Calculated properties

* defect chalcopyrite In2CdSe4, +3.6% biaxial strain parallel to (100): LDA theoretical band gap Eg 0.64 eV; vs expt.: unstrained In2CdSe4 (β, I-4): band gap 1.3 eV (indirect, absorption edge)
* SnHf3O8 (No. 38): GGA-PBEsol (remark: doubtful: it includes the strain energy of another functional's geometry) heat of formation -3.03 eV/atom
* Mg3FeSi2O8 (Pmc21), +2% biaxial strain in the (001) plane, other dimensions held: r²SCAN max. atomic spin moment ms 3.666 Bohr magnetons, elastic strain energy 8.494 meV/atom, ⟨σ∥⟩ (tension positive) 6.702 GPa
* Al3Cu2Ir (No. 42), under 3 GPa: LDA electronic DOS in a window of about ±0.2 eV centered on the Fermi energy 0.324 states/eV per atom
* 3R-InAgO2: PET-OMat-S+D3(BJ) (machine-learned potential) lowest q = 0 optical phonon frequency ν_opt (minus sign if imaginary) 77.86 cm^-1
* Cd5Se4Te (Imm2): PET-OMAD-S (machine-learned potential) Voigt–Reuss–Hill shear modulus 14.45 GPa, polycrystalline Young's modulus (Hill) 39.44 GPa, isotropic Poisson ratio (VRH) 0.364, longitudinal sound velocity vl (polycrystalline) 3.446 km/s, transverse sound velocity vt of the polycrystalline aggregate 1.592 km/s, Debye temperature (elastic) 173.2 K
* Ni3Co (No. 65): PET-OMat-S (machine-learned potential) cell volume per atom 10.8 A^3/atom
* GaSr6N5 (No. 193): PBEsol+D3 electron effective mass 0.31 m_0
* brannerite V2CdO6, (010) plane strained biaxially by +3%, remaining dimensions unchanged: AM05 electron effective mass 1.80 m_0
* PtSr2SO6 (No. 12): GGA-PBEsol electron effective mass 0.79 m_0
* zinc-blende CdS, -1.5% biaxial strain parallel to (001): HSE06 theoretical band gap Eg 1.82 eV; vs expt.: unstrained CdS (zincblende, F-43m): band gap 2.4 eV (300 K, direct)
* tetragonal WO3 (P4/ncc): GGA-PBEsol lowest q = 0 optical phonon frequency ν_opt (minus sign if imaginary) -123.7 cm^-1
* rhombohedral TiBaO3 (No. 160), -3% biaxial strain parallel to (0001): GW (G0W0@PBE) theoretical Eg^dir 3.610 eV; vs expt.: unstrained TiBaO3 (tetragonal, P4mm): smallest direct gap 3.13 eV (single crystal, 298 K, from k^2 extrapolation, optical absorption edge)
* Sn2ZrBa3O9 (No. 65): AM05 theoretical band gap Eg 1.74 eV
* Mg3Zn3S5Se (P3m1): PET-OMat-S (machine-learned potential) Voigt–Reuss–Hill shear modulus 23.52 GPa, polycrystalline Young's modulus (Hill) 62.22 GPa, C11 93.22 GPa, C12 45.24 GPa, C13 36.24 GPa, C33 104.4 GPa
* NiPd2CrB2 (No. 21): GGA-PBE max. atomic spin moment ms 3.520 Bohr magnetons